First-principles data

CaZrO₃ (P4/mbm) was studied in MACE-MPA-0 (machine-learned potential), where its Hill shear modulus equals 83.35 GPa, its aggregate Young's modulus Y (VRH) equals 211.6 GPa, its single-crystal elastic constant C11 equals 215.2 GPa, its single-crystal elastic constant C12 equals 109.7 GPa, its single-crystal elastic constant C13 equals 94.07 GPa and its single-crystal elastic constant C33 equals 379.8 GPa. As measured, CaZrO3 (Pnma) has a Young's modulus of 180 GPa (ceramic).

WRu₂Ga (P4/mmm) was studied in MACE-MPA-0 (machine-learned potential), where its Hill shear modulus equals 96.67 GPa, its aggregate Young's modulus Y (VRH) equals 258.5 GPa, its single-crystal elastic constant C11 equals 394.2 GPa, its single-crystal elastic constant C12 equals 167.0 GPa, its single-crystal elastic constant C13 equals 236.2 GPa and its single-crystal elastic constant C33 equals 311.5 GPa.